First-principles data

pristine NiO(100) surface, reaction Ni* + 2 HCl(g) + 2 PMe3(g) → Ni vacancy holding 2 H + NiCl2(PMe3)2(g) at a top Ni atom (originally bonded to 5 O), 1.38 nm² cell by ωB97M-V//r2SCAN+rVV10 (remark: not checked against measurements; another spin state is close in energy) -> net reaction energy per atom removed -2.07 eV
6-fold site of α-AlF3(01-12), reaction Al* + 3 F* + HCOOH(g) → Al vacancy + AlF2(HCOO)(g) + HF(g) at a top Al atom (originally bonded to 6 F), 1.92 nm² cell by HSE06-D3(BJ)//r2SCAN+rVV10 (remark: r2SCAN+rVV10 missed its lab check on which materials etch) -> net reaction energy per atom removed 4.96 eV
HfF4(-111) surface, reaction Hf* + 4 F* + 3 HNMe2(g) → Hf vacancy + HfF(NMe2)3(g) + 3 HF(g) at a top Hf atom (originally bonded to 6 F), 1.78 nm² cell by rev-vdW-DF2//r2SCAN+rVV10 (remark: r2SCAN+rVV10 missed its lab check on which materials etch) -> net reaction energy per atom removed 5.65 eV
SnF4 in its bulk form (space group I4/mmm), etch reaction SnF4(s) + 3 HI(g) → SnFI3(g) + 3 HF(g) by RPBE//r2SCAN+rVV10 (remark: only r2SCAN+rVV10 has a lab check's verdict) -> net reaction energy per atom removed -1.61 eV
ZnF2(110) surface, reaction Zn* + 2 F* + 2 Hdmae(g) → Zn vacancy + Zn(dmae)2(g) + 2 HF(g) (dmae = 2-dimethylaminoethoxide) at a top Zn atom (originally bonded to 5 F), 1.65 nm² cell by ωB97M-V//r2SCAN+rVV10 (remark: r2SCAN+rVV10 missed its lab check on which materials etch) -> net reaction energy per atom removed 3.50 eV
fluorinated (-111) surface of monoclinic ZrO2 with 18.0 F atoms per nm², reaction Zr* + 4 F* + 4 Htfac(g) → Zr vacancy + Zr(tfac)4(g) + 4 HF(g) (tfac = trifluoroacetylacetonate) at a top Zr atom (originally bonded to 6 F; already out on the surface, 6.4 Å from its lattice site), in a rebuilt form of the surface, 1.33 nm² cell by HSE06-D3(BJ)//r2SCAN+rVV10 (remark: r2SCAN+rVV10 missed its lab check on which materials etch; the surface has many rebuilt forms, and lower ones may exist; the surface is metastable, as it has a lower form) -> net reaction energy per atom removed 2.33 eV
CdF2(111) surface, reaction Cd* + 2 F* + 2 CH3OH(g) → Cd vacancy + Cd(OCH3)2(g) + 2 HF(g) at a top Cd atom (originally bonded to 7 F), 1.50 nm² cell by rev-vdW-DF2//r2SCAN+rVV10 (remark: r2SCAN+rVV10 missed its lab check on which materials etch) -> net reaction energy per atom removed 4.53 eV
β-ZrF4(100) with one additional formula unit of ZrF4, reaction Zr* + 4 F* + SiH4(g) → ZrHF3(g) + SiH3F(g) at the added Zr atom (originally bonded to 6 F), 1.54 nm² cell by RPBE//r2SCAN+rVV10 (remark: r2SCAN+rVV10 missed its lab check on which materials etch) -> net reaction energy per atom removed 0.93 eV
MnCl2(10-14) surface, reaction Mn* + 2 Cl* + CF3COOH(g) → Mn vacancy + MnCl(CF3COO)(g) + HCl(g) at a top Mn atom (originally bonded to 5 Cl), 1.58 nm² cell by rev-vdW-DF2//r2SCAN+rVV10 (remark: r2SCAN+rVV10 missed its lab check on which materials etch) -> net reaction energy per atom removed 2.55 eV
a-GaF3, reaction Ga* + 3 F* + 2 H(Me2amd)(g) → Ga vacancy + GaF(Me2amd)2(g) + 2 HF(g) (Me2amd = N,N'-dimethylacetamidinate) at a top Ga atom (originally bonded to 5 F), 1.39 nm² cell by RPBE//r2SCAN+rVV10 (remark: r2SCAN+rVV10 missed its lab check on which materials etch; one site of one small amorphous model) -> net reaction energy per atom removed 1.66 eV
bare rutile-phase GeO2(110) slab, reaction Ge* + 4 Hacac(g) → Ge vacancy holding 4 H + Ge(acac)4(g) at a top Ge atom (originally bonded to 5 O), 1.43 nm² cell by RPBE//r2SCAN+rVV10 (remark: r2SCAN+rVV10 missed its lab check on which materials etch; sensitive to the slab's thickness) -> net reaction energy per atom removed 0.88 eV
CuCl2 in its bulk form (space group C2/m), etch reaction CuCl2(s) + PF3(g) → CuCl2(PF3)(g) by HSE06-D3(BJ)//r2SCAN+rVV10 (remark: only r2SCAN+rVV10 has a lab check's verdict) -> net reaction energy per atom removed 1.40 eV
BaF2(111) surface, reaction Ba* + 2 F* + 2 HCl(g) → Ba vacancy + BaCl2(g) + 2 HF(g) at a top Ba atom (originally bonded to 7 F), 1.48 nm² cell by ωB97M-V//r2SCAN+rVV10 (remark: r2SCAN+rVV10 missed its lab check on which materials etch) -> net reaction energy per atom removed 5.64 eV
pristine Cu2O(111) surface, reaction Cu* + HCl(g) + 2 pyridine(g) → Cu vacancy holding 1 H + CuCl(py)2(g) (py = pyridine) at a top Cu atom (originally bonded to 1 O), 1.24 nm² cell by r2SCAN+rVV10 (remark: not checked against measurements; its electronic state is in doubt) -> net reaction energy per atom removed -1.07 eV
MgF2(110) surface, reaction Mg* + 2 F* + 2 CH3OH(g) → Mg vacancy + Mg(OCH3)2(g) + 2 HF(g) at a top Mg atom (originally bonded to 5 F), 1.58 nm² cell by RPBE//r2SCAN+rVV10 (remark: r2SCAN+rVV10 missed its lab check on which materials etch) -> net reaction energy per atom removed 5.81 eV
CuCl(110) surface, reaction Cu* + Cl* + HNMe2(g) → Cu vacancy + Cu(NMe2)(g) + HCl(g) at a top Cu atom (originally bonded to 3 Cl), 1.60 nm² cell by RPBE//r2SCAN+rVV10 (remark: r2SCAN+rVV10 missed its lab check on which materials etch; the whole slab distorted, so it may not be the real surface) -> net reaction energy per atom removed 2.96 eV